Calculated properties

We ran HSE on a neutral Ge vacancy (VGe) (site 3 of 3) in SnGe3Te4 in No. 6 (32-atom cell, from the pure elements) (remark: doubtful: it includes the strain energy of another functional's geometry) and found that its formation energy is 0.36 eV.
We ran PBEsol+DMFT on Co9B2Ge4 in I-42m and found that its largest persistent d-electron local moment in the paramagnet is 0.269 μ_B and its maximum short-time (τ = 0) d-shell moment is 1.423 μ_B.
When substitutional Ag on the Mg site (AgMg) in MgRhZn in No. 107 (1 in 9) is calculated with GGA-PBEsol (remark: doubtful), the substitutional energy is 0.56 eV.
We ran HSE on the (010) face of Cs2SiH2F4 in No. 12 (5.9 Å film) and found that its theoretical E_gap is 5.14 eV.
We ran r²SCAN on S substituting for O (site 2 of 3) in Ag6Mo2O7F3Cl in P3m1 (1 in 14) and found that its theoretical widest DOS gap near the Fermi level EF is 1.521 eV and its theoretical energy gap between occupied and unoccupied states is 1.521 eV.
We ran HSE on a neutral Se vacancy (VSe) (site 1 of 2) in Pb6S2Se3Te in No. 164 (48-atom cell, from the pure elements) and found that its formation energy is 2.38 eV.
We ran PET-OMat-S (machine-learned potential) on Cs2AgIrCl6 in No. 225 and found that its B0 is 28 GPa.
When a neutral S-on-Se antisite (site 2 of 2) in Ge6S3Se2Te in Cm (36-atom cell, from the pure elements) is calculated with GGA-PBEsol, the formation energy is -0.06 eV.
We ran HSE on InSb5Te9 in P3m1 and found that its theoretical widest DOS gap near the Fermi level EF is 0.248 eV and its theoretical energy gap between occupied and unoccupied states is 0.248 eV.
When a neutral Sb vacancy (VSb) (next to 3 Ga and 1 In) in In2Ga3PSb4 in No. 8 (30-atom cell) is calculated with r²SCAN, the average outward displacement of the defect's nearest neighbors is -0.713 angstrom and the maximum change in position of a host atom is 2.869 angstrom.
When a neutral H interstitial defect (H_i) in YW4O12 in No. 139 (34-atom cell, from the pure elements) is calculated with PET-OMAD-S (machine-learned potential), the formation energy is 3.00 eV.
When RaGa2Br6 in R3 is calculated with r²SCAN+D3(BJ), the atomic volume is 37.0 Å³ per atom.
We ran r²SCAN on a neutral Pb vacancy (VPb) (next to 3 S and 3 Se) in Mg2Pb3S4Se in No. 12 (30-atom cell) and found that its average outward displacement of the defect's nearest neighbors is 0.071 angstrom and its maximum change in position of a host atom is 0.138 angstrom.
We ran HSE on Hg3ZnSe4 in No. 121 and found that its direction-averaged hole mass mh (harmonic mean) is 0.088 m0.
When the (110) face of MgFeRhPt in No. 216 (6.4 Å film) is calculated with HISS (remark: doubtful: it includes the strain energy of another functional's geometry), the surface energy per unit area is 1.74 J m-2.
When Ca2SnSiO6 in No. 12 is calculated with HSE, the B0 is 173 GPa.